HSE06 with spin–orbit coupling run on Be₂GeN₄Si (I4̄), holes finished: maximum power factor per unit relaxation time (PF/τ) for Seebeck magnitudes ≥ 100 μV/K at 300 K = 27 ×10¹⁰ W/(m K² s)
r²SCAN+rVV10 and r²SCAN run on antarcticite (CaCl₂·6H₂O) finished: maximum longitudinal piezoelectric stress coefficient = 0.02 C m⁻², longitudinal d_max = 1.2 pC/N, highest piezoelectric d constant for shear deformation = 2.9 pC/N, magnitude of the hydrostatic piezoelectric strain constant = 0.0 pC/N, longitudinal g_max = 23.7 mV m/N, (k_t²)_max = 0.0 %
r²SCAN+U and HSE06 run on AgNiFeF6 (P-31c) finished: wavenumber of the highest-lying longitudinal polar phonon = 546 cm⁻¹
r²SCAN with spin–orbit coupling run on Ag₂CdO₄ (I4₁/a) (remark: The undoped crystal's own electrons and holes change the coefficient by 10 μV/K or more up to 10¹⁹ per cm³ at 900 K, and the second set's often at heavier doping and lower temperature too. Those values, of which some even have their sign reversed, hang on the gap, and on giving electrons and holes the same relaxation time. r2SCAN usually makes a gap too narrow. HSE06 gives these bands a gap of 2.15 eV; The holes are so heavy that they may hop rather than move in bands, which the calculation assumes) finished: intrinsic S at 600 K = -514 μV/K, intrinsic S at 900 K = -380 μV/K
r²SCAN+U run on Br₈CrLi₅ (Cmmm) finished: u_rms(Br) along a at 298 K = 0.134 Å, √⟨u_b²⟩ of Br at 298 K = 0.131 Å, root-mean-square displacement of bromine along the c axis at 298 K = 0.131 Å
r²SCAN run on HKO₃Se (P1̄) finished: high-frequency dielectric constant = 2.71, ionic contribution to the dielectric constant = 3.69, index of refraction = 1.65, birefringence = 0.071, sub-bandgap reflectance = 0.060, electronic contribution to the polarizability = 7.42 Å³ per formula unit
HSE06 with spin–orbit coupling run on CN₂Pb (Pnma), holes finished: (PF/τ)_max (300 K) = 33 ×10¹⁰ W/(m K² s), (PF/τ)_max (600 K) = 70 ×10¹⁰ W/(m K² s), (PF/τ)_max (900 K) = 98 ×10¹⁰ W/(m K² s)
r²SCAN and HSE06 run on GeO₈RuY₂ (C2) finished: high-frequency dielectric constant = 4.80, ionic contribution to the dielectric constant = 31.3, index of refraction = 2.19, birefringence = 0.153, sub-bandgap reflectance = 0.139, electronic contribution to the polarizability = 18.9 Å³ per formula unit
r²SCAN run on Ga₇Ni₂Y₃ (Cmmm) finished: energy below which phonons contribute half of the electrical resistivity at 77 K = 11 meV
r²SCAN run on GaO₃Rh (R3̄), at 600 K finished: cubic anharmonicity of the forces at classical thermal amplitudes as a percentage of the harmonic term = 19, percent of heat-carrying phonon scattering due to four-phonon processes = 8, Wigner coherence term as a percentage of total κL = 6
r²SCAN+rVV10 run on F₂MoO₂ (Cmcm), at 600 K finished: lattice thermal conductivity = 2.4 W/m-K, lattice thermal conductivity κl in the absence of isotopic disorder = 2.4 W/m-K, lattice thermal conductivity κL for 100 nm grains = 2.3 W/m-K, lattice thermal diffusivity (D_lat) = 0.82 mm²/s, constant-volume heat capacity = 2.98 MJ/(m³ K), heat-capacity-weighted anharmonic phonon linewidth as a percentage of frequency = 5.7
r²SCAN+rVV10 and r²SCAN run on AgO₃TeTl (Iba2) finished: frequency of the strongest IR mode = 660 cm⁻¹, intensity of the strongest IR band = 560 km/mol, IR intensity summed over all modes = 3245 km/mol, wavenumber of the highest-lying longitudinal polar phonon = 729 cm⁻¹